DFT (r2SCAN) gives In substituting for Ge in PbGeP2O8 (C2/c) (1 in 4) a lattice parameter along the a axis of 16.68 angstrom, a unit cell dimension b of 5.109 angstrom, a length of lattice vector c of 8.119 angstrom, a mean dopant–neighbour distance over the 6 closest atoms of 2.110 angstrom and a lattice volume change on a per-atom basis of 2.753 %.

hybrid DFT (HSE06) gives Zr substituting for Lu in SrLuCuSe3 (Cmcm) (1 in 6) a computed max. energy gap near EF of 0.796 eV, a computed HOMO-LUMO gap of 0.775 eV, a net μ_spin per cell of 1 Bohr magnetons and a maximum local spin moment of 0.599 Bohr magnetons.

r2SCAN+rVV10 gives a neutral vacant Re site (Va(Re)) in double perovskite Ba2ZnReO6 (relative to the pure elements, supercell of 40 atoms) a formation energy of 9.02 eV.

DFT (r2SCAN) gives a neutral vacant La site (Va(La)) in SrLa2Ag2Al7 (C2/m) (36-atom supercell) a mean outward displacement of first-shell atoms from the defect site of -0.025 angstrom and a maximum atomic displacement in the host lattice of 0.232 angstrom.